orthorhombic GeS2 in No. 43, conduction-band electrons by HSE06 with spin–orbit coupling → highest power factor over relaxation time (300 K) 9.8 ×10¹⁰ W/(m K² s), highest power factor over relaxation time (600 K) 23 ×10¹⁰ W/(m K² s), highest power factor over relaxation time (900 K) 35 ×10¹⁰ W/(m K² s)